First-principles data

formula, symmetry, case, method, remark, result
PH3* on rutile SnO2(110) fluorinated with 4.7 on-top and 4.7 bridging F per nm², -, associative (non-dissociative) adsorption at 0.78 nm⁻², r²SCAN+rVV10, "at best metastable, as a reacted form is lower in r2SCAN+rVV10", net Bader charge of the adsorbate 0.21 e; shift in the local vacuum level above the surface upon adsorption -0.73 eV
single W atom on freestanding 1T-SnS2 monolayer with one S vacancy in the top S layer, -, -, rev-vdW-DF2 on r²SCAN+rVV10 geometries, the same calculation in r2SCAN+rVV10 missed its lab check; may not be converged, "E_bind at the most favourable binding site, free-atom reference, positive when bound 8.80 eV; transition-state energy relative to the isolated atom, for passage through the sheet -5.41 eV; most favorable site energy, adatom on the perfect sheet as reference -2.40 eV; saddle-point energy for permeation through the sheet, relative to an adatom on the pristine sheet 0.99 eV"
polar Pca2₁ ZrO2 with cation-site fractions of 3.12% Gd and 3.12% Ta, -, "zero stress, single Zr30GdTaO64 SQS cell, homogeneous polarization switching with polar and spacer layers interchanged", r²SCAN+rVV10, not checked against measurements, "energy of the switched state relative to the initial state, with the dopant sites unchanged 0.0 meV per formula unit; c-axis spontaneous polarization, half the polarization change on switching 53.4 μC/cm²"
amorphous In-Ga-Zn oxide (In:Ga:Zn = 5:1:6), -, "Zn atom (neighbours O at 1.89, 1.91, 1.96 and 2.13 Å; nearest metal Zn at 2.74 Å; 2.26 Å from the defect) at interstitial H (charge +1; as a hydroxyl; nearest metals Zn at 2.2 Å, Zn at 2.3 Å, Zn at 2.4 Å, In at 2.8 Å and In at 2.9 Å)", LAK on r²SCAN geometries, such values missed their lab check; a learned potential made the glass, ⁶⁷Zn C_Q 28.5 MHz; ηQ 0.71
a-InGaO (In:Ga = 1:5), -, "Ga atom (bonded to 4 O at 1.81 to 1.92 Å), no defects, quench #1", r2SCAN, such values missed their lab check; a learned potential made the glass, ⁷¹Ga quadrupolar coupling constant C_Q 24.2 MHz; ηQ 0.71
NH3* dissociation to NH2* + H* at the (211) surface of rhodium, -, -, optB88-vdW//rev-vdW-DF2, the same calculation in rev-vdW-DF2 missed its lab check, activation energy from the adsorbed reactant 0.91 eV; apparent activation energy relative to the gas-phase reactant -0.29 eV
"O3 adsorbed on Ge(100)-(2×1), with one OH and one H on each dimer, and every OH on the same side of the row", -, "coverage 0.78 per nm², intact", r²SCAN+rVV10, "at best metastable, as a reacted form is lower in r2SCAN+rVV10; a bond of the surface opens", "shortest bond length between an O atom of the adsorbate and an Ge atom of the surface 1.84 Å; shortest H-bond distance r(H···O), surface-donated 2.06 Å; largest change in d(O–O) from the free to the adsorbed molecule 0.217 Å"
gaseous GeBr, -, -, PBE0-D3(BJ), -, magnitude of the dipole moment 1.57 D; ε_HOMO -5.19 eV; theoretical HOMO-LUMO separation 2.01 eV; zero-point vibrational energy (ZPVE) 1.8 kJ mol⁻¹; S⦵(298 K) 257 J/(mol K); wavenumber of the strongest IR-active mode in the harmonic approximation 293 cm-1
"Cl-covered Si0.5Ge0.5(100)(2×1) (two Cl per dimer, one on each atom)", -, "recoil ejection of Cl from the surface, kick 25° from the outward normal at a random open azimuth to the Cl atom, which has 1 Cl-Ge bond to the surface and is outermost, 1.22 nm² cell at 0 K, one trajectory after a recoil of 4.577 eV", r²SCAN molecular dynamics, -, increase in potential energy at t = 12.35 fs 0.77 eV; increase in potential energy at t = 27.36 fs 1.85 eV; increase in potential energy at t = 45.75 fs 2.69 eV; increase in potential energy at t = 72.04 fs 3.27 eV; increase in potential energy at t = 102.73 fs 3.44 eV; increase in potential energy at t = 142.47 fs 3.59 eV
NbNiP2, Pnma, "after r2SCAN structural relaxation, unit cell with b < a < c", LAK, -, "ρ₀λ product along a (constant mean free path approximation) 22.0 ×10⁻¹⁶ Ω m²; ρλ along the b axis at constant λ 26.7 ×10⁻¹⁶ Ω m²; c-axis ρ₀λ figure of merit in the constant-mean-free-path approximation 30.8 ×10⁻¹⁶ Ω m²; ρλ (constant λ, from direction-averaged σ) 26.0 ×10⁻¹⁶ Ω m²"
Ta2N, P-31m, "ruthenium diffusion by exchange with a vacancy, Ta-site species + V_Ta pair, chemical-potential range cut off by elemental precipitation or spontaneous vacancies, stability against other compounds not imposed", r2SCAN, this method missed its lab check; diffusion in real samples may be far faster, Q with thermal equilibrium vacancies (Ta-rich limit) 5.37 eV; Q with thermal equilibrium vacancies (N-rich limit) 3.83 eV
"hydroxylated (-111) face of monoclinic-phase ZrO2 with singly coordinated OH at 2.3 nm⁻², bridging OH at 2.3 nm⁻² and molecular H2O at 2.3 nm⁻²", -, "band of the free O-H stretch of hydrogen-bonded OH2 bonded to Zr (3 modes per cell), cell area 1.3 nm²", PBEsol, "not checked against measurements; rough, from few k-points", "integrated IR absorption intensity per cell, summed over both in-plane polarisations 360 km/mol"
"one Ru atom on free-standing monolayer 1T-HfS2 with two S vacancies, one in each face and as close as they can be", -, -, RPBE on r²SCAN+rVV10 geometries, not checked against measurements; leaving the opening costs more, barrier to cross the sheet from its landing position 1.48 eV
the gas-phase dissociative electron attachment e⁻ + NbO(NH2)3 → NbO(NH2)2 + NH2⁻, -, -, ωB97M-V//ωB97X-D3(BJ), not checked against measurements; a structure keeps a stray imaginary mode, minimum energy thermochemically required for the reaction at 0 K 3.33 eV
adsorbate-free Cu2O(111), -, "ordered monolayer of the thiol C11H24S (R-SH → RS* + H*, R = undecyl, H* on a surface anion)", BEEF-vdW on rev-vdW-DF2 geometries, "not checked against measurements; a non-stoichiometric surface may be more stable; a small difference, which magnifies errors; at one density or more, the molecules pull a cation off the surface, and may etch it; at one density or more, includes a rearrangement of the surface", ΔE_rxn per additional molecule for a coverage change from 3.23 to 4.84 nm⁻² (exothermic if negative) -1.7 eV
gas-phase ion-pair formation e⁻ + Si(NMe2)4 → Si(NMe2)3⁺ + NMe2⁻ + e⁻, -, -, B2GP-PLYP-D3(BJ)//ωB97X-D3(BJ), not checked against measurements, minimum energy thermochemically required for the reaction at 0 K 8.54 eV